Crystal	Space group	Functional	Theoretical band gap [eV]
O₅Sr₃Ti	C2, #5	hybrid DFT (HSE06)	4.06
Cs2PoO3	P321	hybrid DFT (HSE06)	4.44
CuFeO₅P	Pnma, #62	r²SCANh	2.91
Mg₄SSb₂	I4̄m2, #119	hybrid DFT (HSE06)	1.82
F₃HgTl	Cmcm, #63	hybrid DFT (HSE06)	3.05
La₂MgSb₄	P4̄m2, #115	hybrid DFT (HSE06)	0.00
F₈GeSc₂	Imm2, #44	hybrid DFT (HSE06)	5.56
LuCuS2	Pnma	hybrid DFT (HSE06)	2.79